Calculated properties

## PbGeTeO6 (space group P312, trigonal)
r²SCAN results
enthalpy of formation: -1.44 eV/atom